First-principles data

## Pt2NiGe (I4/mcm)
r2SCAN results
total solar absorptance of a smooth, flat surface: 39 %
localized surface plasmon resonance quality factor −ε1/ε2 at 633 nm: 0.00
R(633 nm): 64 %
daylight transmittance at a film thickness of 10 nm: 10 %

## Ti2O3S (C2)
HSE06 results
calculated minimum vertical gap between the valence and conduction bands: 1.55 eV